Calculated properties

Bi2Te2BrCl (P3m1) was studied in r²SCAN+rVV10, where its ⟨q_Bader⟩(Bi) equals 1.03 e, its ⟨q_Bader⟩(Te) equals -0.40 e, its ⟨q_Bader⟩(Br) equals -0.59 e and its ⟨q_Bader⟩(Cl) equals -0.68 e.